Q: What does r2SCAN with HSE06 band edges give for a Ba_Cs center in Cs2HfF6 (P-3m1) (growth conditions most conducive to defect formation) (remark: further charges may be stable)?
A: The defect formation energy at the valence band maximum (q = 0) is 0.88 eV.

Q: What does r2SCAN give for Ag2ZnSiO4 (Pc)?
A: The √⟨u²⟩ per Cartesian component for Ag at 0 K is 0.051 Å, the √⟨u²⟩ per Cartesian component for Zn at 0 K is 0.045 Å, the √⟨u²⟩ per Cartesian component for Si at 0 K is 0.044 Å and the √⟨u²⟩ per Cartesian component for O at 0 K is 0.060 Å.

Task: estimate the HSE06 + SOC result for TeS (P1).
Answer: intrinsic Seebeck coefficient at 900 K with DOS scattering 24 μV/K

Task: estimate the r2SCAN + SOC result for Ba2ZnSbP (P2_1/m) (remark: The undoped crystal's own electrons and holes change the coefficient by 10 μV/K or more up to 10¹⁸ per cm³ at 600 K and up to 10¹⁹ at 900 K, and the second set's often at heavier doping and lower temperature too. Those values hang on the gap, and on giving electrons and holes the same relaxation time. r2SCAN usually makes a gap too narrow. HSE06 gives these bands a gap of 0.92 eV).
Answer: 300 K intrinsic carrier concentration 9.6e+13 cm^-3